{"compound": "Nb5N6", "space_group": "P63/mcm", "system": "biaxially strained by -2.4% in the (10-10) plane", "method": "GGA-PBE", "DOS near E_F (about ±0.4 eV) [states/eV per atom]": 0.281, "mean in-plane normal stress in the tension-positive convention [GPa]": -13.73}
{"compound": "Re2SeMoO12", "space_group": "P4mm", "system": "using the Re2WMoO12 cell parameters", "method": "r²SCAN", "remark": "doubtful", "DOS near E_F (about ±0.4 eV) [states/eV per atom]": 0.106}